First-principles data

With r2SCAN-D4//ωB97X-D3(BJ), we obtain for gaseous OsOCl2 (name: dichlorooxoosmium) (remark: not checked against measurements) a vertical ionization energy of 8.91 eV, an adiabatic ionization energy of 8.82 eV, a vertical electron affinity of 1.98 eV, an adiabatic electron affinity of 2.30 eV and an anion vertical detachment energy of 2.42 eV. With hybrid DFT (HSE06), we obtain for wurtzite AlN alloyed with Gd at 16.7% of the cation sites (zero stress, one Al40Gd8N48 special quasirandom structure (SQS), single-domain) (remark: not checked against measurements) a piezoelectric constant e33 of 1.61 C/m², a piezoelectric constant e31 of -0.69 C/m², a piezoelectric constant e15 of -0.40 C/m² and a piezoelectric constant e31,f of a clamped film of -1.32 C/m². With RPBE, we obtain for diffusion of the Si vacancy in bulk B20 CoSi (remark: the same calculation in r2SCAN missed its lab check; not relaxed in its magnetic state) a migration barrier of 0.92 eV. With LC-ωPBE-D3(BJ)/SMD//B3LYP-D4 with no outer waters, we obtain for the aqueous conversion of [BiF2(H2O)5]⁺ (distorted pentagonal bipyramidal, singlet) to [BiF2(H2O)3]⁺ (square pyramidal, singlet) (balanced with H2O(l)) (remark: not checked against measurements) a standard Gibbs energy change at 25 °C of -8.7 kJ/mol. Calculations on heavily Cd-doped GaN (P6₃mc) at a doping level of 6.1×10²⁰ cm⁻³ (1.39% of Ga replaced) (periodic neutral impurities, r2SCAN lattice of the undoped host, spin-orbit coupling neglected) with DFT (r2SCAN) (remark: not checked against measurements; its carriers are neither clearly free nor bound; the valence band edge is ill-defined) yield a calculated mean energy of the minority-spin impurity band in the gap (above the valence band edge) of 0.06 eV, a calculated bottom of the minority-spin impurity band in the gap (above the valence band edge) of 0.00 eV, a calculated top of the minority-spin impurity band in the gap (above the valence band edge) of 0.14 eV, a filling of the minority-spin impurity band in the gap of 45 %, a share on Cd of the minority-spin impurity band in the gap of 8 % and a share on Cd's neighbors of the minority-spin impurity band in the gap of 31 %. Calculations on the gas-phase reaction TiI4 + H2O → TiI3(OH) + HI with CCSD(T)//PBE0-D3(BJ) (remark: not checked against measurements) yield a reaction enthalpy at 298 K of 11.7 kJ/mol. Calculations on an O atom (bonded to 1 In and 3 Zn; 3.30 Å from the defect) at an O vacancy holding one H (charge +1; as H on metal; the missing O was bonded to 1 In, 1 Ga and 1 Zn; nearest metals In at 1.8 Å, Zn at 2.5 Å, Ga at 2.6 Å, In at 3.2 Å and Zn at 3.4 Å) in amorphous indium gallium zinc oxide with an atomic ratio of In:Ga:Zn = 1:1:4 with HSE06 on r2SCAN geometries (remark: such values missed their lab check; a learned potential made the glass; the sign means little, as η is near 1) yield a quadrupole coupling C_Q of ¹⁷O of 1.35 MHz. With LAK on r2SCAN geometries, we obtain for an In atom (bonded to 6 O; 2.56 Å from the defect) at interstitial H (charge -1; as a hydroxyl; nearest metals Zn at 2.2 Å, In at 2.6 Å, Ga at 2.6 Å, In at 2.7 Å and In at 2.8 Å) in amorphous InGaZnO4 cooled from the melt at 3 K/ps (remark: such values missed their lab check, which had only other elements; a learned potential made the glass; metals trap two of the electrons, and in HSE06 such forms are almost never as stable as charge +1; includes a lasting rearrangement of the glass) a quadrupole coupling C_Q of ¹¹⁵In of 60 MHz. With hybrid DFT (HSE06), we obtain for Co substitutional at the Pt site of freestanding single-layer 1T-PtSe2 (remark: such values missed their lab check) a transition level above valence band (0/-1) of 0.91 eV, a transition level below conduction band (0/-1) of 1.07 eV and a transition level relative to the vacuum level (0/-1) of -5.22 eV. Calculations on C substituting for one Al atom at a depth of 4.9 Å in Al/Sc-terminated Al3Sc(111) (C moves off-site on relaxation) with RPBE on rescaled rev-vdW-DF2 geometries (remark: the same calculation in rev-vdW-DF2 missed its lab check on pure metals) yield a substitution energy (C taken from gaseous CH4 minus 2 H2, Al returned to solid Al) of 3.56 eV. With PBE0-D3(BJ), we obtain for the gas-phase reaction [Al(vinyl)Cl2]2 → 2 Al(vinyl)Cl2 (remark: not checked against measurements) a dissociation enthalpy at 298 K of 125.4 kJ/mol and a reaction entropy at 298 K and 1 bar of 188 J/(mol K). With LAK ΔSCF on r2SCAN geometries, we obtain for an In atom (neighbours O at 2.07, 2.07, 2.15, 2.15 and 2.29 Å; nearest metal In at 3.24 Å; 2.43 Å from the defect) at an O vacancy (charge +2; the missing O was bonded to 3 In; nearest metals In at 2.4 Å, In at 2.6 Å, In at 2.8 Å, In at 3.8 Å and In at 3.9 Å) in am-In2O3 (remark: not checked against measurements; a learned potential made the glass; without the cell's charged background, about 0.2 eV higher per unit of positive charge) a core-level In 3d binding-energy shift (relative to its element's mean in the defect-free film) of 0.29 eV. Calculations on an isolated pair of neutral Zn and Hg atoms (lowest electronic state found, relative to the separate atoms) with scalar-relativistic CCSD(T) (remark: not checked against measurements) yield an interaction energy (2.4 Å apart) of 0.618 eV, an interaction energy (2.6 Å apart) of 0.286 eV and an interaction energy (2.8 Å apart) of 0.126 eV. With HSE06-D3(BJ)//r2SCAN+rVV10, we obtain for the etch step (*C)2SiF2 + HF(g) → (*C)SiF3 + *CH (HF breaking the Si-C back bond; once the site has reacted with 1 HF) on 4H-SiC(0001) slab whose top-layer Si atoms are each capped with a single H (simulation cell of 0.98 nm²) (remark: not checked against measurements; on the hexagonally stacked one of this polytype's two terraces) an adsorption energy before reaction (negative if bound) of -0.19 eV. Calculations on CF2 adsorbate on hydroxylated hexagonal wurtzite ZnO(10-10) with surface densities of 3.0 nm⁻² terminal OH, 3.0 nm⁻² bridging OH and 3.0 nm⁻² H2O (molecularly adsorbed at 0.75 per nm²) with ωB97M-V//r2SCAN+rVV10 (remark: not checked against measurements; at best metastable, as a reacted form is lower in r2SCAN+rVV10; a bond of the surface opens) yield an adsorption energy (negative if bound) of -1.75 eV. With r2SCAN+rVV10, we obtain for polar orthorhombic (Pca21) HfO2 ((011) film at -1% biaxial strain, single domain, axis 1 the long one and 3 along the polarization as counted from fluorite) a clamped-ion piezoelectric constant e33 of 0.63 C/m², an internal-strain part of the piezoelectric constant e33 of -2.02 C/m² and a clamped-ion elastic constant C33 of 466 GPa. With optB88-vdW//r2SCAN+rVV10, we obtain for the reaction O-H* + Mo(PhEt)2 → O-Mo(PhEt)(PhEt·H)* (Mo(PhEt)2 = bis(ethylbenzene)molybdenum) at a full inhibitor layer of acetic acid (bound by AcOH + OH* → C2H3O2* + H2O; 5.4 per nm²), less one molecule per cell, on non-crystalline Al2O3 with 7.2 surface OH groups per square nanometer (A = 1.11 nm² per cell) (remark: not checked against measurements; a surface atom is drawn up, over an unknown barrier; an unconfirmed saddle; one patch of a glass that a learned potential made; the reference layer relaxed to a lower form; the slab has a lower form) a transition-state energy (relative to the separated reactants) of 1.63 eV, an activation barrier (from the adsorbed state) of 2.58 eV and a shift of the transition-state energy by the inhibitor (inhibited less uninhibited surface, each at its best site) of 1.60 eV. Calculations on gaseous WOCl2 (name: dichlorooxotungsten) with r2SCAN-D4//ωB97X-D3(BJ) (remark: the singlet is spin-contaminated, so the true gap may differ much; a ground state's spin is unsure) yield an electronic energy of the singlet relative to the triplet of 0.01 eV. Calculations on Pca2₁ HfO2 with 12.5% Eu on cation sites, compensated by vacancies on 3.12% of O sites (stress-free, one Hf28Eu4O62 SQS, monodomain, 1 = long axis, 3 = polarization direction with fluorite as the nonpolar reference) with DFT (r2SCAN) (remark: not checked against measurements) yield an elastic constant C44 of 79 GPa, an elastic constant C55 of 60 GPa and an elastic constant C66 of 102 GPa. Calculations on the gas-phase dissociative electron attachment e⁻ + Zn(OMe)2 → Zn(OMe) + OCH3⁻ with ωB97M-V//ωB97X-D3(BJ) (remark: not checked against measurements) yield a thermochemical threshold energy at 0 K of 2.02 eV. Calculations on an isolated pair of neutral Mn and Ni atoms (lowest electronic state found, the interaction energy over the bare nuclei's repulsion) with scalar-relativistic r2SCAN (remark: not checked against measurements) yield a screening function (2 Å apart) of -0.000299. With harmonic transition-state theory on rev-vdW-DF2, we obtain for the Al(C2H5)Cl* → Al(C2H5)* + Cl* step on the Al-terminated γ-TiAl(110) slab (remark: this method missed its lab check on barriers) a log10 of the forward rate constant in s⁻¹ (200 °C) of 10.7, a log10 of the forward rate constant in s⁻¹ (300 °C) of 11.0, a log10 of the forward rate constant in s⁻¹ (400 °C) of 11.3 and a log10 of the backward rate constant in s⁻¹ (300 °C, per site at unit coverages) of 12.1. With RPBE on r2SCAN geometries, we obtain for Cu in solid solution in vanadium nitride (No. 187) (rich limits from the elemental reference phases or the onset of spontaneous vacancy formation, neglecting secondary compound phases) (remark: not checked against measurements) an equilibrium activation energy of diffusion as an interstitial, from its most stable site (V-rich) of 6.81 eV and an equilibrium activation energy of diffusion as an interstitial, from its most stable site (N-rich) of 8.75 eV. Calculations on the etch reaction CoCl2(s) + 2 THF(g) → CoCl2(THF)2(g) of bulk CoCl2 (R-3m) with r2SCAN+rVV10 yield an overall reaction energy per atom removed of 0.20 eV.